According to rev-vdW-DF2, the reaction H2O2* → OOH* + H* on Rh(111) precovered with 11.9 O per nm² (1.01 nm² cell) has a O-H distance in the transition state (breaking bond) of 1.51 Å, a magnitude of the transition state's imaginary frequency (rigid slab) of 891 cm-1, a net Bader charge on the adsorbate in the transition state of -0.12 e and a zero-point correction to the forward barrier of -0.21 eV.